First-principles data

Calculations on PrHAt2 (space group R3m) with r²SCAN+rVV10 yield an electron band mass of 0.71 m_e.